Computed values

| Formula | Case | Functional | Remark | Mean Born effective charge Z*aa of Ti [e] | Average Born effective charge of Ti along the b axis [e] | ⟨Z*cc⟩ of Ti [e] | Mean Born effective charge Z*aa of Si [e] | Average Born effective charge of Si along the b axis [e] | ⟨Z*cc⟩ of Si [e] |
|---|---|---|---|---|---|---|---|---|---|
| silicon-alloyed rutile TiO2 containing 1 Si in place of Ti per 8 formula units | (110)-oriented film, in-plane lattice fixed to that of IrO2, space group Cm (No. 8), axes as in undistorted rutile, chosen so that a ≤ b | PBEsol on r2SCAN+rVV10 geometries | not checked against measurements; for one orientation of the dopants | 6.01 | 6.01 | 5.99 | 4.82 | 4.82 | 4.86 |